Calculated properties

Compound & Space group & Theory & Result \\
\hline
V5Se2S2 & C2/m, #12 & r²SCAN & shear elastic modulus 48.8 GPa; Young's modulus of elasticity 115 GPa; Poisson's ratio ν 0.17; crystal density 5.22 g cm⁻³; bulk modulus −V(∂P/∂V) 58.1 GPa; elastic anisotropy index Aᵁ 0.49 \\
TmSnGe & Cmcm & r²SCAN & stiffness coefficient c11 141 GPa; stiffness coefficient c12 49.0 GPa; stiffness coefficient c13 66.2 GPa; stiffness coefficient c22 92.3 GPa; stiffness coefficient c23 42.0 GPa; stiffness coefficient c33 144 GPa \\
La3NiRh2InSn2 & Amm2, #38 & r²SCAN & plasma energy 2.87 eV; r.m.s. Fermi speed 3.13 ×10⁵ m/s; ρλ 20.7 ×10⁻¹⁶ Ω m²; minimum plasma frequency 2.41 eV; largest intraband plasma frequency 3.38 eV; ρ0λ along the best axis 15.8 ×10⁻¹⁶ Ω m² \\
Sc11Mg13 & Cmmm, #65 & r²SCAN & DOS at EF 0.80 per eV per atom \\